Compound & Symmetry & Theory & Volume [Å3/atom] \\
\hline
SrFe3Ge2 & P63/mmc & r2SCAN meta-GGA & 18 \\
BiKGeO4 & P2_1/m & r2SCAN meta-GGA & 18 \\